Computed values

We ran r2SCAN+rVV10 on the reaction [CH3O3S]* + HfCp(NMe2)3 → NMe2* + [CH3O3S]Hf(C5H5)(NMe2)2 (HfCp(NMe2)3 = (cyclopentadienyl)tris(dimethylamido)hafnium) at a full inhibitor layer of methanesulfonic acid (bound by MeSO3H + OH* → CH3SO3* + H2O; 3.4 per nm²), less one molecule per cell, on amorphous SiO2 with 4.1 OH per nm² (1.45 nm² cell) (remark: one patch of a glass that a learned potential made; the slab has a lower form) and found that its QTAIM charge of the reacting Si atom at the transition state is 3.25 e, its QTAIM charge of the reacting O atom at the transition state is -1.44 e, its QTAIM charge of the reacting Hf atom at the transition state is 2.42 e and its QTAIM charge of the reacting N atom at the transition state is -1.46 e.